Simulation summary

crystal, space group, system, method, remark, result
IGZO (InGaZnO4), No. 10, "N at the O position, Ga and Zn arranged in rows, Cs-symmetric defect in the -1 charge state", RPBE at r²SCAN's lattice, -, mean N–Ga distance (defect N to 2 Ga neighbours) 1.871 Å
gaseous CoF(OH)⁺, -, "quintet, cation of: fluoro(hydroxo)cobalt", ωB97X-D3(BJ), -, Co–F separation 1.676 Å; Co–O separation 1.666 Å; angle between the Co–F and Co–O bonds 180 °
third intermediate in the aqueous cleavage of the Si-N bond of SiF3-NHSi(OH)3 (a cluster model of silicon nitride) by HF with H3O⁺, -, "3 further explicit waters, etchant at 1 mol/L, its parts already together, associative path; at this point: adduct", B3LYP-D4/C-PCM, -, silicon–nitrogen separation along the bond to the leaving group 1.969 Å; d(Si–O) of the new bond 1.882 Å; angle subtended at the central atom by the added group and the leaving group 86 °
CH3-functionalized α-cristobalite SiO2(101) with 4.9 Si–CH3 sites/nm², -, "O atom (in O3; bonded to 2 O) of reacted O3 (turned into CH3O3 (with CH3 from the slab, on Si)), 0.61 nm⁻² coverage", r²SCAN on r²SCAN+rVV10 geometries, other products may be lower, ground-state Bader charge of O -0.07 e
reaction Ni(CO)4* → Ni(CO)3* + CO* on Al/Ni-terminated NiAl(110) precovered with 4.3 C2H5 per nm², -, lateral cell area: 0.94 nm², harmonic transition-state theory on rev-vdW-DF2, "this method missed its lab check on clean surfaces' barriers; the layer rearranges into a higher form than its reference, and a lower one may exist; may be too fast, as any rise to the separated fragments isn't counted", lg(k_fwd/s⁻¹) at 200 °C 3.3; lg(k_fwd/s⁻¹) at 300 °C 4.5; lg(k_fwd/s⁻¹) at 400 °C 5.4; decadic logarithm of the reactive sticking coefficient at 300 °C in the absence of blocking by the layer -9.5
θ-tantalum mononitride, -, N-site vacancy, DFT-PBEsol, a doubtful electronic state; not checked against measurements, relaxation volume -0.4 Å³; slope of the defect formation energy versus biaxial strain in the (001) plane (tensile positive) 47 meV/%; strain derivative of the defect formation energy under uniaxial tension along [100] 17 meV/%
wurtzite GaN(0001) capacitor with B-terminated ZrB2(0001) electrodes under short-circuit boundary conditions, -, "8 cation layers, AlB2-type ZrB2 pseudomorphic to the film, single ferroelectric domain, abrupt junctions", LDA on r²SCAN+rVV10 geometries, "the same calculation in HSE06 missed its lab check; sensitive to the k-mesh; a band edge is near the Fermi level in r2SCAN+rVV10, so carriers may spill into the film; in GaN, electron barriers came out too high and hole barriers too low", conduction-band offset from the electrode Fermi level (P away from the interface) -0.01 eV; φBn at the interface where P points from the film into the electrode 1.21 eV; Schottky barrier for holes ΦBp (P away from the contact) 1.95 eV; EF − EV at the interface that the polarisation points towards 0.73 eV
gaseous Ag(iPr-amd), -, "iPr-amd: N,N'-diisopropylacetamidinato", PBE0-D3(BJ), -, "shortest Ag-N distance, centre to ligand 2.246 Å; longest silver-nitrogen distance from centre to ligand 2.257 Å; q_IAO of the central Ag 0.60 e; Bader charge of the central Ag atom 0.54 e"
CCH2CH2C/Ir(111), -, -, r²SCAN+rVV10//rev-vdW-DF2, the same calculation in rev-vdW-DF2 missed its lab check, energy of formation from CH4(g) and H2(g) 2.92 eV
clean α-Al2O3(0001) surface, -, "F atom (bonded to C, and to Al of the surface) of intact adsorbed CHF3, 0.73 nm⁻² coverage", r²SCAN ΔSCF on r²SCAN+rVV10 geometries, "its lab check passed, but had no case like this", "F 1s core-level binding energy (CLBE, from the surface's pre-adsorption vacuum level, aligned to one measured peak) 694.14 eV"
regular network Ga-O bond near the interface of a-In3GaZn2O8 with an a-Al2O3 overlayer, -, "0.4 Å into the amorphous Al2O3 from interface 1, total charge 0, reaction: Ga-O + HF → Ga-F + H-O", DFT-r2SCAN, "one path at one site in one model; the end is hardly a minimum; only H's modes are counted, with one too many at the saddle; not checked against measurements", "ZPE correction to the forward barrier (H) 0.009 eV; change in forward barrier height due to zero-point energy, deuterated 0.006 eV; zero-point contribution to the barrier of the back reaction with hydrogen -0.013 eV; ΔZPE of the reverse barrier with deuterium -0.009 eV; zero-point energy correction to the reaction energy, with hydrogen 0.022 eV; ZPE(final state) − ZPE(initial state), D isotope 0.015 eV"
clean Rh(111), -, "I atom (bonded to 3 Rh of the surface; one of 2 alike) of reacted SiH2I2 (split into SiH (on Rh), H (on Rh) and 2 × I (on Rh)), 1.01 nm⁻² coverage", r²SCAN ΔSCF on r²SCAN+rVV10 geometries, not checked against measurements; other products may be lower, "I 3d5/2 CLS vs. Si-bonded I in gas-phase SiH2I2 (WF of the adsorbate-free surface added) -1.79 eV; initial-state I 3d5/2 chemical shift referenced to Si-bonded I in the free SiH2I2 molecule, after adding the surface's pre-adsorption work function 1.40 eV; final-state term of ΔBE(I 3d5/2) vs. I bonded to Si in gas-phase SiH2I2, after adding the work function Φ of the adsorbate-free surface -3.19 eV"
gas-phase dissociation GeH2Me → GeHMe + H, -, -, B2GP-PLYP-D3(BJ)//ωB97X-D3(BJ), not checked against measurements, BDE at 0 K 2.34 eV
amorphous oxide with a metal composition of In:Ga:Zn = 2:1:1, -, "In atom (neighbours O at 2.11, 2.13, 2.15, 2.20 and 2.34 Å; nearest metal Ga at 2.96 Å; 2.34 Å from the defect) at an O vacancy (charge +1; the missing O was bonded to 4 In; nearest metals In at 1.9 Å, In at 2.3 Å, In at 2.5 Å, In at 2.7 Å and In at 3.6 Å)", LAK on r²SCAN geometries, not checked against measurements; a learned potential made the glass; the isotropic part lacks core polarization; this form is never the stable one in HSE06, isotropic part of the ¹¹⁵In hyperfine tensor 234 MHz; principal ¹¹⁵In hyperfine coupling constant of least magnitude 212 MHz; principal ¹¹⁵In hyperfine coupling constant of intermediate magnitude 215 MHz; ¹¹⁵In hyperfine coupling tensor principal component (largest in magnitude) 274 MHz
clean Mo(110), -, "reaction GaMe3 → GaMe2* + Me* (dissociative adsorption), lateral cell area of 1.12 nm²", rev-vdW-DF2//r²SCAN+rVV10, r2SCAN+rVV10 missed its lab check on barriers, ΔE‡ (from the adsorbed state) 0.09 eV; transition-state energy relative to the separated reactants -1.56 eV; reverse reaction barrier 0.96 eV
monoclinic hafnia, No. 14, "As at the Hf position, net charge -1 e", DFT-r2SCAN, -, As self-force constant along the softest principal axis 17.6 eV/Å²; As self-force constant in the principal direction of intermediate stiffness 20.5 eV/Å²; on-site force constant of As along the stiffest direction 24.2 eV/Å²
wurtzite GaN with compensating vacancies on 2.08% of the cation sites and compensating vacancies on 2.08% of the N sites, -, "stress-free, Ga47N47 cell, single domain", DFT-PBEsol, "the gap is narrow, which makes responses unsure", elastic modulus C11 312 GPa; elastic modulus C12 117 GPa; elastic modulus C13 85 GPa; elastic modulus C33 343 GPa; elastic modulus C44 82 GPa
amorphous oxide with a metal composition of In:Ga:Zn = 2:2:1, -, "O atom (neighbours Ga at 1.85 Å (which has 4 O), In at 2.09 Å (6 O), In at 2.11 Å (6 O)), defect-free, melt-quenched sample 4, broadened by 1 eV, energy scale aligned to the experimental peak of ZnO", LAK with a full core hole on r²SCAN geometries, not checked against measurements; a learned potential made the glass, O K-edge absorption cross section at the 1st of 4 peaks 1.05 Mb; σ_abs at O K-edge peak 2 of 4 0.85 Mb; O K-edge XANES intensity at the top of peak 3 of 4 (as a cross section) 0.80 Mb; oxygen K-edge X-ray absorption cross section at peak 4 of 4 0.35 Mb
gaseous tris(diethylamido)aluminium (Al(NEt2)3), -, "Al atom (bonded to 3 N), isolated molecule", PBEsol ΔSCF on r²SCAN+rVV10 geometries, "its lab check passed, but lacked some of these elements", shift in Al 2p3/2 core ionisation energy relative to aluminum attached to 3 Cl in AlCl3 gas -4.03 eV
"AlN(10-10), with one NH2 on each top Al and one H on each top N", -, "reaction N-AlCl2* + H → N-AlCl* + HCl (ligand's removal by a hydrogen atom; following N-H* + AlCl3 → N-AlCl2* + HCl; the grafted Al is bonded to one N and two NH2 of the surface), 0.93 nm² cell", rev-vdW-DF2//r²SCAN+rVV10, not checked against measurements, "ΔE‡ (from the adsorbed state) 0.61 eV; transition-state energy relative to the separated reactants 0.48 eV; backward barrier from the adsorbed products 0.06 eV; overall reaction barrier, maximum energy rise from any state to a subsequent state, including product desorption 0.73 eV"
gaseous CHI3, -, -, PBE0-D3(BJ), -, molecular dipole 0.58 D; highest occupied molecular orbital (HOMO) energy -7.26 eV; calculated ΔE_HOMO-LUMO 4.54 eV; ZPE 44.3 kJ/mol; S°_298 354 J/(mol K); harmonic IR peak position of the most intense band 606 cm-1
the transition state of the gas-phase reaction CH3C(O)OH + SiH(NH2)3 → H2 + Si(NH2)3(OC(O)(CH3)), -, singlet path; second reactant: a molecular model of a hydride on nitride; surface modeled: silicon nitride, ωB97X-D3(BJ), -, bond-breaking H···O distance 1.07 Å; Mayer bond index of the breaking H···O bond 0.68; bond-breaking Si···H distance 1.64 Å; Mayer bond index of the breaking Si···H bond 0.61; forming H–H bond length 1.19 Å; H-H Mayer bond order (forming bond) 0.29
polar orthorhombic (Pca21) Hf0.5Zr0.5O2 with Al on 6.25% of the cation sites and W on 3.12% of the cation sites, -, "stress-free, one quasi-random Zr15Hf14Al2WO64 cell", r²SCAN+rVV10, -, effective coordination number of W 5.8; mean W bond length 1.937 Å; effective coordination number of O 3.3; mean O bond length 2.109 Å
reaction SiH* → H* + Si* on Si-terminated hexagonal MoSi2(10-11), -, -, rev-vdW-DF2, not checked against measurements, "reaction energy E_rxn, non-interacting separate adsorbates -0.17 eV"